When an O atom (bonded to 1 In, 1 Ga and 1 Zn; 3.72 Å from the defect) at interstitial H (charge -1; as H on metal; nearest metals Zn at 1.6 Å, Ga at 1.7 Å, Zn at 3.0 Å, Zn at 3.2 Å and Ga at 3.3 Å) in a-InGaZnO₄ is calculated with DFT-r2SCAN (remark: such values missed their lab check; a learned potential made the glass; usually not the lowest form at this charge), the quadrupole coupling C_Q of ¹⁷O is 5.04 MHz and the field-gradient asymmetry η is 0.82.